First-principles data

PET-OMat-S (machine-learned potential) run on Ba3Ti2SnO9 (space group Cmm2), neutral Sn-on-Ti antisite, 30-atom cell, from the pure elements finished: formation enthalpy = 4.7 eV
r²SCAN run on K₅CoPoO₂ (space group P4/mmm), substitutional Te on the Po site, 1/4 substitution finished: net spin magnetic moment per cell = 8 μB, largest atomic spin magnetic moment = 1.752 μB
GGA-PBEsol run on HfPt₂, (101) thin film, film thickness ca. 13 Å, Miller indices {301} referred to the underlying tetragonal lattice finished: density of states N(E) averaged over approximately EF ± 0.2 eV = 0.462 states/eV per atom
rMS-RPBEl run on γ-MoC, substitutional Li on the Mo site, 1/18 substitution (remark: doubtful: it includes the strain energy of another functional's geometry) finished: substitution energy E_sub = 3.9 eV
HSE run on La₃N₂S(11-20) surface (space group P-3m1), 3.8 Å thick finished: density of states N(E) averaged over approximately EF ± 0.2 eV = 0.514 states/eV per atom
HSE12s run on Pd₇Au (space group Fm-3m), substitutional Pt on the Pd site (next to 2 Au and 10 Pd), 1/28 substitution finished: density of states N(E) averaged over approximately EF ± 0.4 eV = 1.122 states/eV per atom
r²SCAN run on Ba₂SrCr₂O₈ (space group R3m), neutral Ba-site vacancy (6-fold site), 26-atom host supercell finished: density of states N(E) averaged over approximately EF ± 0.4 eV = 0.273 states/eV per atom, spin polarization P close to the Fermi level = 80.53 %, net spin magnetic moment per cell = 2 μB, largest atomic spin magnetic moment = 0.849 μB
TASK run on LuCl₂Br (space group C2/m) finished: effective mass of electrons = 1.06 mₑ